Simulation summary

Formula, Space group, System, Functional, Remark, Result
amorphous sp²-bonded BN, -, "one HCl molecule, at one cell's lowest site, centred 2.97 Å from the nearest atom of the undisturbed glass, closest contact H to N 2.17 Å", r2SCAN on r2SCAN+rVV10 geometries, "not checked against measurements; the glass is a bond-switching model; for the intact gas, which may also react with the glass", "solution energy (relative to the free gas, negative if bound) -0.08 eV"
Ta4N5, "I4/m, No. 87", point defect Al_Ta, PBEsol on r2SCAN geometries, not checked against measurements, dissolution energy of Al with elemental bulk Al and Ta as reference states 0.74 eV
additional titanium atom in the amorphous Ta4N matrix, -, "atom relaxed after insertion at the largest voids, unweighted mean over sites", RPBE on r2SCAN geometries, not checked against measurements; a learned potential made the glass, insertion energy relative to bulk Ti -0.18 eV
Al3Sc, Pm-3m, "interstitial P, most stable site, P next to 5 Al and 4 Sc, host Al displaced off the lattice sites, P taken from PH3 with release of H2", r2SCAN, not checked against measurements, solution energy without ZPE correction 1.90 eV; E_sol (with ZPE) 1.71 eV